With r²SCAN, we obtain for Ru5ZnSi4 [R-3m] a V/N of 12.5 Å^3/atom.